## (101)-oriented α-cristobalite SiO2 with a single-silanol surface concentration of 4.9 × 10¹⁴ cm⁻², Si atom (in a molecule with no bond to the surface; bonded to 2 H and 2 N) of intact adsorbed SiH2(NMe2)2, θ = 0.61 nm⁻²
r2SCAN+rVV10 results
d_min(Si–H): 1.47 Å
longest Si–H bond length: 1.48 Å
Si-N bond distance: 1.74 Å
vertical offset Δz from the highest non-H atom of the pre-adsorption surface: 1.3 Å

## hydroxylated m-HfO2(-111) (2.3 terminal OH and 2.3 μ-OH per nm²), band of the antisymmetric Mo-C stretch of C bonded to Mo and O (the lower in wavenumber of 2 such; 2 modes per cell) at the reacting site after the step Mo(CO)6 → Mo(CO)5* + CO, in-plane cell area of 1.3 nm²
PBEsol results
remark: such values missed their lab check in r2SCAN+rVV10; the product may have lower forms
intensity-weighted average harmonic wavenumber: 377 cm-1

## bcc Mo bicrystal with Y at its Σ3 (110) twist boundary, one impurity atom per 0.84 nm²
PBEsol results
remark: the same calculation in r2SCAN missed its lab check
segregation energy at the most stable site, relative to a substitutional site in bulk Mo (negative = favorable segregation): -0.04 eV

## cubic Ru (Fm-3m), under equibiaxial tensile strain in the (111) plane, relaxed along the normal
r²SCAN results
remark: run without spin, though a magnetic state lies lower at the highest stress; past the first instability in r2SCAN
lowest Christoffel eigenvalue ρv² over all propagation directions (4% biaxial strain): 91.4 GPa
lowest Christoffel eigenvalue ρv² over all propagation directions (8% biaxial strain): 53.8 GPa
lowest Christoffel eigenvalue ρv² over all propagation directions (12% biaxial strain): 28.7 GPa

## amorphous phase of In-Ga-Zn-O with 5:1:6 cation stoichiometry, O atom (bonded to 2 In and 1 Zn; to 2 In and 2 Zn without the defect; 1.51 Å from the defect) at interstitial H (charge -1; as a hydroxyl; nearest metals Zn at 2.2 Å, Zn at 2.4 Å, In at 2.5 Å, Zn at 2.7 Å and In at 2.7 Å)
HSE06 on r2SCAN geometries results
remark: such values missed their lab check; a learned potential made the glass; it may ionize in a larger cell; metals trap two of the electrons, and in HSE06 such forms are almost never as stable as charge +1
oxygen-17 quadrupolar coupling C_Q: 3.04 MHz

## monoclinic ZrO2 (P21/c), Zn on Zr's site, charge -1, spin 1/2, about C1 symmetry, nucleus: Zr with 7 O at 2.02 to 2.33 Å, 4.67 Å from the atom with the most spin
HSE06 results
remark: this charge is never the stable one; the isotropic part lacks core polarization
Zr-91 spin-dipolar hyperfine constant A_dip (A∥ = A_iso + 2A_dip): -1.17 MHz

## the gas-phase reaction Ru(cyclo[CHCHCHCHN])(EtCp) + C6H5OH → Ru(OC6H5)(cyclo[CHCHCHCHN]) + EtCpH, second reactant: a molecular model of a phenolic hydroxyl; surface modeled: an oxidised carbon mask, or a resist; EtCpH: 1-ethylcyclopentadiene
transition-state theory with Eckart tunneling on PBE0-D3(BJ)//ωB97X-D3(BJ) results
remark: not checked against measurements; part of the path wasn't followed, so the barrier may be higher
decadic logarithm of the reaction rate constant in cm³ per molecule per second at 100 °C in the high-pressure limit: -41.4
decadic logarithm of the reaction rate constant in cm³ per molecule per second at 200 °C in the high-pressure limit: -35.4
decadic logarithm of the reaction rate constant in cm³ per molecule per second at 300 °C in the high-pressure limit: -31.9
decadic logarithm of the reaction rate constant in cm³ per molecule per second at 400 °C in the high-pressure limit: -29.5

## dissociation of adsorbed CH3CH2OH into adsorbed CH3CHOH and H on Cl-precovered Ir(111) (7.8 Cl atoms per nm²), in-plane cell area 1.03 nm²
RPBE//rev-vdW-DF2 results
remark: not checked against measurements; the layer rearranges into a higher form than its reference, and a lower one may exist; the search may have missed a lower arrangement of the layer
ΔEr (each adsorbed species calculated separately): 1.25 eV

## β-Si3N4(10-10) with 4.5 NH2 and 4.5 NH per nm², etch step (*N)2Si(OH)2 + H2O(g) + H2O(g) → (*N)Si(OH)3 + *NH + H2O(g) (H2O breaking the Si-N back bond, with a second H2O as the proton's relay; once the site has reacted with 1 H2O), 1.32 nm² cell
HSE06-D3(BJ)//r2SCAN+rVV10 with a CCSD(T) cluster correction results
remark: r2SCAN+rVV10 missed its lab check on barriers
Ea (from the adsorbed state): 2.85 eV
transition-state energy relative to the separated reactants: 1.54 eV
reverse barrier height measured from the adsorbed product state: 2.19 eV

## pre-reactive complex for gas-phase ligand exchange between GaH2(C2H5) and BH3 to form GaH3 and BH2CH2CH3, singlet spin state
ωB97X-D3(BJ) results
gallium–carbon distance for the bond that the reaction cleaves: 1.96 Å
Mayer bond order for the gallium–carbon bond that undergoes cleavage in the reaction: 1.04
boron–hydrogen distance for the bond that the reaction cleaves: 1.29 Å
Mayer bond order for the boron–hydrogen bond that undergoes cleavage in the reaction: 0.53
distance between the Ga and H atoms that become bonded in the reaction: 1.79 Å
MBO of the Ga–H bond that forms in the reaction: 0.41

## gaseous Pd(MeCp)(allyl), name: (allyl)(methylcyclopentadienyl)palladium
ωB97X-D3(BJ) results
E_ZPE: 4.986 eV

## bare α-Al2O3(0001), Cl atom (bonded to W, and to Al of the surface; one of 2 alike) of intact adsorbed WOCl4, coverage 0.73 per nm²
HSE06 ΔSCF on r2SCAN+rVV10 geometries results
remark: not checked against measurements; partly dissociated, with a bond stretched by over 18%; at best metastable, as a reacted form is lower; a bond of the surface opens
Cl 2p3/2 core-electron binding energy shift (ΔCEBE) relative to Cl bound to W in an isolated WOCl4 molecule: -1.30 eV

## cubic OsSi (Pm-3m), free-standing 1.1 nm thick (111) film, 13-atomic-layer slab, Si termination on both surfaces, 300 K, current ∥ [1-21]
PBEsol on rescaled r2SCAN geometries results
remark: not checked against measurements
ballistic conductance per width G/W at -0.2 eV relative to the Fermi level: 8.99 G₀/nm
ballistic conductance per width G/W at -0.1 eV relative to the Fermi level: 9.66 G₀/nm
ballistic conductance per width G/W at +0.1 eV relative to the Fermi level: 7.34 G₀/nm
ballistic conductance per width G/W at +0.2 eV relative to the Fermi level: 6.32 G₀/nm

## CaO (Fm-3m), in tension along [111], other stresses relaxed
r²SCAN results
remark: past the first instability in r2SCAN
transverse strain along [1-10] at 35% tensile strain: 0.1 %
transverse strain along [1-10] at 37.5% tensile strain: 0.6 %
transverse strain along [1-10] at 40% tensile strain: 1.1 %
transverse strain along [1-10] at 42.5% tensile strain: 1.7 %
transverse strain along [1-10] at 45% tensile strain: 2.3 %
transverse strain along [1-10] at 47.5% tensile strain: 2.9 %

## gas-phase conversion of SiI2(OCH3)2 to SiI3OCH3 via protonolysis by HI with release of CH3OH
CCSD(T)//ωB97X-D3(BJ) results
remark: the same calculation in ωB97M-V missed its lab check on activation energies; its basis overbinds saddles with such heavy atoms, so the barrier is probably too low
enthalpy of activation at 298 K (singlet pathway, from separated reactants): 87.5 kJ/mol

## reaction of the SiO2 model cluster Si(OSiH3)(OH)F-OSiH3 with two molecules of HF in water that breaks the Si–O bond, explicit solvation by 3 extra waters, 1 molar etchant in preassociated form, associative channel
LC-ωPBE-D3(BJ)/SMD//B3LYP-D4 results
remark: this method missed its lab check
overall free-energy barrier ΔG‡ (25 °C, largest climb from the reactants or any earlier minimum): 53.8 kJ/mol
log10 of the per-bond transition state theory rate in s⁻¹ at 25 °C with 1 M preformed etchant complex: 3.4